DFT results

EV93 gives Al8Cd2Sb2AsP5Se2 [Pm] (remark: doubtful) a mean electron effective mass of 0.44 m_e.
BLYP predicts that ZnCd2MgS4 [R3m] (remark: doubtful: it includes the strain energy of another functional's geometry) has a formation energy of -0.93 eV/atom.
r2SCAN gives B4AsP3 [P-43m] a volume of 12.1 Å³/atom.
HSE06 gives a FeRu2Nb(110) slab [P4/mmm] (6.6 Å film) (remark: doubtful: it includes the strain energy of another functional's geometry) a surface energy of 2.68 J/m2.
r2SCAN-L gives Y3Sb2Te [P-3m1] (remark: doubtful: it includes the strain energy of another functional's geometry) a formation energy of -1.41 eV/atom.
evGW@r2SCAN predicts that a Sn-for-Si substitution (Sn_Si) (site 1 of 2) in GeSi2N4 [P21/m] (1 in 8) has a theoretical widest gap near the Fermi level of 5.493 eV and a theoretical gap between filled and empty levels of 5.493 eV.
r2SCAN predicts that neutral S on the Al site (S_Al) in SnAlS2 [R-3m] (28-atom cell) has a density of states within about 0.4 eV of the Fermi level of 0.146 states/eV per atom.
r2SCAN gives a Te-for-Pb substitution (Te_Pb) in rock-salt PbSe (1 in 16) a lattice constant a of 6.171 Å, a mean distance from the doped site to its 6 nearest neighbours of 3.092 Å and a change in volume per atom of -0.553 %.
PBEsol+D3(BJ) predicts that a thin (11-20)-oriented layer of BiSn3LiTe5 (about 9 Å thick (on the ordered crystal's own axes), with Ge for the outermost Sn) has an ionization energy of 4.51 eV.
r2SCAN+SOC predicts that an Ag4Sr(100) slab [I4/mmm] (8.6 Å film) (remark: doubtful) has a density of states within about 0.2 eV of the Fermi level of 0.400 states/eV per atom.
PET-OMAD-S (machine-learned potential) predicts that Zn4Pt4La3 [Immm] has a volume of 19.9 Å³/atom.
HSE06 gives PtSnV2S7Te [Cm] a largest spin moment on one atom of 1.583 μB.
PBEsol gives a Ni3Fe2Mn(100) slab [P4/nmm] (3.5 Å film) a density of states within about 0.2 eV of the Fermi level of 1.029 states/eV per atom and a largest spin moment on one atom of 3.854 μB.
PET-OMat-S (machine-learned potential) gives a Ca-for-Ir substitution (Ca_Ir) in rutile IrO2 (1 in 8) a substitution energy of -3.63 eV.
PBEsol+SOC predicts that a Co-for-Cu substitution (Co_Cu) in 3R delafossite CuYO2 (1 in 7) has a net spin moment of the cell of 1.996 μB, a largest spin moment on one atom of 1.909 μB and a largest orbital moment on one atom, in size of 0.158 μB.
SCAN+rVV10 predicts that GaY2Si2 [Immm] has a theoretical band gap of 0.00 eV.
optB88-vdW gives GaAg3Mg4 [P4/mmm] (remark: doubtful) a density of states within about 0.4 eV of the Fermi level of 0.277 states/eV per atom.
r2SCAN predicts that a neutral Co vacancy in AuCoO2 [P63/mmc] (32-atom cell) has a mean outward shift of the defect site's first shell of neighbours of 0.117 Å and a largest shift of a host atom of 0.127 Å.
HSE06 gives Y2PbTe4 [C2/m] a theoretical smallest direct gap of 1.588 eV.
PBEsol gives IrSr2Ge [Amm2] (remark: without LO-TO splitting) a highest zone-center phonon frequency of 253 cm-1.
PBEsol gives a MgCaSrP2(010) slab [Cmc21] (8.2 Å film) an electron affinity of 1.98 eV.
r2SCAN+D3(BJ) gives mitrofanovite Pt3Te4 a density of states within about 0.4 eV of the Fermi level of 0.311 states/eV per atom.
PBEsol predicts that Al2PAs [P-1] has a density of states within about 0.4 eV of the Fermi level of 0.210 states/eV per atom.
r2SCAN+rVV10 predicts that FeTiZr3Hf2Se2 [Cm] has a volume of 18.4 Å³/atom.
PBEsol predicts that Sb substituting for P in Ca4PBr5 [C2/m] (1 in 4) has a substitution energy of 0.94 eV.
SG4 predicts that Sc2CuC2 [C2/m] has a theoretical band gap of 0.00 eV.
MS-B86bl gives a Sc-for-W substitution (Sc_W) (next to 6 Se) in WTaSSe3 [P3m1] (1 in 6) a density of states within about 0.4 eV of the Fermi level of 0.461 states/eV per atom.
TASK gives a neutral P vacancy (site 3 of 7) in In7AlP7As [Pm] (32-atom cell) a theoretical gap between filled and empty levels of 0.000 eV.
vdW-DF2 predicts that a Te-for-Se substitution (Te_Se) in a sheet of Mg2SeI2 (1 in 7) (remark: doubtful: it includes the strain energy of another functional's geometry) has a substitution energy of 0.91 eV.
LDA gives BaSiGe [P213] (remark: doubtful: it includes the strain energy of another functional's geometry) an energy of mixing from BaSi2 and BaGe2 in the P4332 structure of 13.44 meV/atom.
r2SCAN+SOC predicts that an Y-for-Zr substitution (Y_Zr) in GaPtZr [P-62c] (1 in 12) has a density of states within about 0.4 eV of the Fermi level of 0.353 states/eV per atom.
r2SCAN gives a Hf-for-Sc substitution (Hf_Sc) in Pt2ScY [Fm-3m] (1 in 8) a lattice constant a of 6.787 Å, a mean distance from the doped site to its 8 nearest neighbours of 2.844 Å and a change in volume per atom of 0.349 %.